r2SCAN meta-GGA gives PbBa$_2$Br$_3$I$_3$ [P3] an orientationally averaged effective hole mass (harmonic average) of 1.577 m0 and an energy relative to the P$\bar{6}$2m ordering of -3.690 meV per atom.
optB88-vdW gives CO2 [P42/mnm] (at 3 GPa) (remark: doubtful) an orientationally averaged effective hole mass (harmonic average) of 2.229 m0.
HSE06 hybrid DFT predicts that thallium(I) nitrite (TlNO$_2$) [P3$_1$21] (+1.2% (0001) biaxial strain) (remark: doubtful) has an orientationally averaged effective hole mass (harmonic average) of 1.817 m0.
rVV10 predicts that C$_4$O$_2$Se$_4$ [P2$_1$/c] (+0.75% (010) biaxial strain) (remark: doubtful) has an orientationally averaged effective hole mass (harmonic average) of 2.519 m0.
r2SCAN meta-GGA gives AuNa$_3$Te$_2$ [I4$_1$32] (remark: doubtful) an orientationally averaged effective hole mass (harmonic average) of 2.107 m0.
vdW-DF-cx gives Se$_3$Te$_2$ [Cc] an orientationally averaged effective hole mass (harmonic average) of 0.922 m0.
DFT-LDA predicts that GeSi7 [Cm] has an orientationally averaged effective hole mass (harmonic average) of 0.198 m0.
r2SCAN meta-GGA predicts that Au$_2$Ba$_4$AsP [P2/m] (remark: doubtful) has an orientationally averaged effective hole mass (harmonic average) of 1.047 m0.
r2SCAN+D3(BJ) predicts that C$_6$H$_2$Br$_2$N$_2$O [P2$_1$2$_1$2$_1$] (at a pressure of 4 GPa) has an orientationally averaged effective hole mass (harmonic average) of 4.704 m0.
DFT (PBEsol) gives La$_2$Ba$_2$S$_5$ [Ima2] an orientationally averaged effective hole mass (harmonic average) of 0.698 m0.
vdW-DF gives orthorhombic Zn3SSeTe [Imm2, No. 44] an orientationally averaged effective hole mass (harmonic average) of 0.274 m0.
vdW-DF-cx predicts that RbCdCO$_3$H [P$\bar{6}$m2] (remark: doubtful) has an orientationally averaged effective hole mass (harmonic average) of 4.000 m0.
DFT (PBEsol) predicts that ScIn$_2$B$_2$N$_5$ [Cm] (lattice parameters set to In$_2$AlB$_2$N$_5$ values) (remark: doubtful) has an orientationally averaged effective hole mass (harmonic average) of 1.053 m0.
PBEsol+D3 predicts that AuKTeSe$_2$ [C2/c] (remark: doubtful: the gap is so narrow that the bands may be inverted) has an orientationally averaged effective hole mass (harmonic average) of 0.430 m0.
r2SCAN meta-GGA predicts that MoV$_2$O$_8$ [Cmm2] (uniaxial strain ∥ [100]: +1.5%, transverse dimensions constant) has an orientationally averaged effective hole mass (harmonic average) of 1.973 m0, a ΔE vs. the undeformed cell of 2.523 meV per atom and a σ (uniaxial, tension positive) of 4.456 GPa.
r2SCAN+D3(BJ) predicts that C12H12N2Te2 [P-1] has an orientationally averaged effective hole mass (harmonic average) of 1.295 m0.
r2SCAN+D3(BJ)-ATM gives Rb2TeSeS4 [P1] (-2.4% uniaxial strain along [001]) (remark: doubtful) an orientationally averaged effective hole mass (harmonic average) of 1.500 m0.
DFT (PBEsol) predicts that ScY$_4$LaO$_9$ [Cm] (remark: doubtful) has an orientationally averaged effective hole mass (harmonic average) of 3.745 m0.
DFT (PBEsol) gives B$_7$N$_4$P$_3$ [I$\bar{4}$m2] (+2% [100] uniaxial strain) (remark: doubtful) an orientationally averaged effective hole mass (harmonic average) of 0.295 m0.
r2SCAN+D3(BJ) predicts that C$_{18}$H$_{16}$N$_4$O$_2$ [P$\bar{1}$] (remark: doubtful) has an orientationally averaged effective hole mass (harmonic average) of 4.368 m0.
rVV10 gives MnGeBr4 [C2/m] (remark: doubtful) an orientationally averaged effective hole mass (harmonic average) of 0.953 m0.
DFT (PBEsol) predicts that Cd$_6$Se$_4$TeS [C222] has an orientationally averaged effective hole mass (harmonic average) of 0.165 m0.
DFT (PBEsol) gives Pb2MgZnSe4 [Pm] (on the lattice of Pb2CdZnSe4) an orientationally averaged effective hole mass (harmonic average) of 0.608 m0.
r2SCAN meta-GGA predicts that ZnCu$_2$SiS$_2$Se$_2$ [Fmm2] (at a pressure of 12 GPa) has an orientationally averaged effective hole mass (harmonic average) of 0.473 m0.